* orthorhombic Ti<sub>3</sub>CoIr<sub>2</sub>Al<sub>6</sub> (Cmmm, orthorhombic), at a pressure of 5 GPa: DFT (r2SCAN) first-shell Ir bond distance (max.) 2.882 angstrom, volumetric strain -2.966 %